- Ca4GeTe3Se2 (P1): PET-OMAD-S (machine-learned potential) volume per atom 28 A^3/atom
- Co₃Al (Fm3̄m), (110) surface plane, 4.0 Å thick film: HISS (remark: doubtful: the cells may be in different spin or electronic states, so their differences needn't come from the stated change) density of electronic states g(E) within roughly 0.2 eV on either side of the Fermi level 0.273 states/eV per atom, DOS spin polarization near EF 13.01 %, largest local magnetic moment (spin contribution) 2.122 μB
- SrAgAl₅Ga (P4mm): r2SCAN+SOC calculated electronic band gap 0.0 eV
- MgPdAuZn, thin (110)-oriented layer, roughly 13 Å in thickness, outermost Au sites occupied by Ag: DFT (PBEsol) work function Φ 4.3 eV
- MgSc₅Ir₄ (P4/mmm), (110) surface plane, 6.6 Å thick film: TM (remark: doubtful: it includes the strain energy of another functional's geometry) specific surface energy 1.9 J m-2
- Y8SiSe3S4 (R-3m), Te substituting for Se, 1 in 6: DFT-LDA density of electronic states g(E) within roughly 0.4 eV on either side of the Fermi level 0.374 states/eV per atom
- MgIn2CuAl3Ge2 (Amm2): HSE12s density of electronic states g(E) within roughly 0.4 eV on either side of the Fermi level 0.312 states/eV per atom, enthalpy of mixing ΔH_mix from the P6̄2m end members Mg₃CuAl₃Ge₂ and In₃CuAl₃Ge₂ 13.44 meV atom⁻¹
- HgS (P4₂/mnm), (110) surface plane, 12.7 Å thick film: Stillinger-Weber (force field) specific surface energy 0.6 J m-2
- CuAl₂AsSe₂ (I4̄m2), (100) surface plane, 3.9 Å thick film: HSE06 hybrid DFT electron affinity (EA) 3.6 eV
- Al₂VO₅ (Cmcm), (001) surface plane, 9.6 Å thick film: HSE06 hybrid DFT net magnetic moment μ 0.1 μB/atom
- NbVN₂ (P6̄m2), B atom occupying a N lattice site (next to 6 V), 1 of 24 replaced: DFT (PBEsol) density of electronic states g(E) within roughly 0.4 eV on either side of the Fermi level 0.390 states/eV per atom
- Rb₂NiF₅ (P4/mmm), neutral F interstitial, cell size N_atoms = 32: MS1 (remark: doubtful: the moment doesn't fit the electron count, so bands are partly filled on this k-mesh) net spin magnetisation per cell 3.181 μB, largest local magnetic moment (spin contribution) 0.790 μB
- alpha-Cu3V2O8 (P-1), Al substituting for Cu (4-fold site), 1 in 6: r2SCAN meta-GGA unit cell dimension a 5.504 angstrom, cell parameter along the b axis 4.901 angstrom, lattice parameter c 6.379 angstrom, avg. dopant–NN distance (4 neighbors) 1.883 angstrom, lattice volume change on a per-atom basis -4.605 %
- Nb₂C (Pbcn): HSE06 hybrid DFT density of electronic states g(E) within roughly 0.4 eV on either side of the Fermi level 0.341 states/eV per atom
- YScCu (I4mm), (110) surface plane, 11.7 Å thick film: r2SCAN meta-GGA work function Φ 3.0 eV
- RhNi3Se8 (P-3m1), neutral Se vacancy (next to 2 Ni and 1 Rh), 36-atom cell: HSE06+D3(BJ) density of electronic states g(E) within roughly 0.4 eV on either side of the Fermi level 0.230 states/eV per atom
- FrPbF₃ (R3c), In atom occupying a Pb lattice site, 1 of 6 replaced: HSE06 hybrid DFT energy of substitution 1.0 eV
- K₂TeIBr₃ (Fmm2): HSE06 hybrid DFT volumetric mass density 3.419 g/cm^3, average nearest-neighbor distance 2.985 angstrom, unit cell dimension a 8.847 angstrom, cell parameter along the b axis 11.71 angstrom, lattice parameter c 10.73 angstrom, average distance from I to the nearest atom 2.936 angstrom
- GaAlSe₃ (R3c), neutral Ga-on-Al antisite, 30-atom supercell, referenced to the pure elements: PET-OMAD-S (machine-learned potential) E_form 1.0 eV
- Ag₂Te₂Se (C2/m), (100) surface plane, 13.8 Å thick film: DFT (PBEsol) work function Φ 5.0 eV
- W₃GeSi₅ (I4mm), (110) surface plane, 4.6 Å thick film: PET-MAD-S 1.6 (machine-learned potential) specific surface energy 2.2 J m-2
- YAg₄Al₈ (C2/m), neutral missing Ag atom, 26-atom supercell, referenced to the pure elements: DFT (PBEsol) E_form 0.4 eV
- LaSbP₂ (Cm), (010) surface plane, 7.9 Å thick film: r2SCAN meta-GGA electron affinity (EA) 4.4 eV
- MgSn₂As₂ (R3̄m), (112̄0) surface plane, 8.1 Å thick film: rVV10 calculated electronic band gap 0.0 eV
- B2 NiMn, Pb atom occupying a Mn lattice site, 1 of 16 replaced: r2SCAN meta-GGA energy of substitution 1.9 eV
- Cd₂SnSiP₄ (I4̄), (100) surface plane, 5.8 Å thick film: HISS electron affinity (EA) 3.6 eV
- LaIr₂B₂C (I4/mmm), (100) surface plane, 9.6 Å thick film: r2SCAN meta-GGA work function Φ 4.1 eV
- Sr₂Au₇Zn (P4̄m2), neutral missing Au atom (site 4 of 5), 30-atom supercell, referenced to the pure elements: PET-OMat-S (machine-learned potential) E_form 0.6 eV
- LaCoGe₂ (Cmcm), (001) surface plane, 12.6 Å thick film: DFT-LDA (remark: doubtful: it includes the strain energy of another functional's geometry) specific surface energy 1.4 J m-2
- Ba7Bi3O2 (I4/mmm), neutral Bi vacancy (12-fold site), 24-atom cell, from the pure elements: MACE-MPA-0 (machine-learned potential) E_form 3.6 eV
- gamma-ZrH (P4₂/mmc), (101) surface plane, 8.1 Å thick film: PET-MAD-S 1.6 (machine-learned potential) specific surface energy 1.6 J m-2
- CuGeNO (Pmc2₁), (110) surface plane, 8.4 Å thick film: PBEsol+D3(BJ) work function Φ 5.4 eV